Computed values

monoclinic hafnia (space group #14), silver incorporated on the hafnium sublattice (Ag(Hf)), lowest-energy configuration for each charge state
functional: DFT-HSE06
remark: not checked against measurements
transition level ε(2−/3−) measured from the VBM: 2.95 eV
pressure coefficient of the (-2/-3) charge transition level with respect to the valence band edge: 34 meV/GPa
d(EC − ET)/dp, -2/-3 level: -34 meV/GPa